We ran HSEsol on ScNb$_{2}$B$_{6}$ (space group P6/mmm) and found that its lowest zone-centre optic mode frequency (negative when imaginary) is 246.4 cm⁻¹.

When Pd$_{2}$AuIn$_{4}$ (space group C2/m) (strained +1.5% in shear between [010] and [001]) is calculated with r2SCAN (remark: doubtful: the k-mesh, or the interpolation on it, may be too coarse), the lowest zone-centre optic mode frequency (negative when imaginary) is 62.42 cm⁻¹.

When TaAg2Al3 (space group P4mm) is calculated with r2SCAN, the lowest zone-centre optic mode frequency (negative when imaginary) is 40.26 cm⁻¹.

When IrNiCu (space group P3m1) is calculated with PBEsol, the lowest zone-centre optic mode frequency (negative when imaginary) is 105.6 cm⁻¹.

We ran r2SCAN on ZrRuRhGa (space group F-43m) and found that its lowest zone-centre optic mode frequency (negative when imaginary) is 179.0 cm⁻¹.

When ordered Ba$_{0.25}$Sr$_{0.75}$NiSi (space group I4mm) is calculated with r2SCAN, the lowest zone-centre optic mode frequency (negative when imaginary) is 73.94 cm⁻¹.

We ran CHGNet 0.3.0 (machine-learned potential) on MnCuF$_{6}$ (space group R-3) (remark: not the ground state) and found that its lowest zone-centre optic mode frequency (negative when imaginary) is 103.3 cm⁻¹.

We ran PBEsol on Hf$_{4}$CO$_{3}$ (space group Pm-3m) and found that its lowest zone-centre optic mode frequency (negative when imaginary) is -165.4 cm⁻¹.

When ordered InP$_{0.4}$Sb$_{0.6}$ (space group I-4m2) is calculated with PBEsol, the lowest zone-centre optic mode frequency (negative when imaginary) is 32.23 cm⁻¹, the mean phonon thermal conductivity κ$_{ph}$ at a temperature of 300 K is 7.804 W/mK, the basal-plane (⊥ c) lattice thermal conductivity at room temperature is 8.931 W/mK and the average κ$_{L}$ at room temperature (isotopically pure) is 7.830 W/mK.

When La2Si2O7 (space group C2/m) (on the lattice of La2Ti2O7) is calculated with PBEsol, the lowest zone-centre optic mode frequency (negative when imaginary) is 59.14 cm⁻¹, the orientationally averaged electronic relative permittivity ε$_{r}$,∞ is 3.368 and the n$_{∞}$ (orientational average) is 1.835. Experimentally, unstrained La2Si2O7 (phase not stated) has a refractive index of 1.752 (at 589 nm, least principal value).

We ran r2SCAN on ordered Si$_{0.5}$Ge$_{0.5}$ (space group P2$_{1}$) (-1% strain applied along the [100] axis) and found that its lowest zone-centre optic mode frequency (negative when imaginary) is 74.91 cm⁻¹, its orientationally averaged electronic relative permittivity ε$_{r}$,∞ is 21.39 and its n$_{∞}$ (orientational average) is 4.625.

When NbBSe (space group R-3m) (+1.5% strain applied along the [1-100] axis) is calculated with r2SCAN+D3(BJ), the lowest zone-centre optic mode frequency (negative when imaginary) is 102.2 cm⁻¹.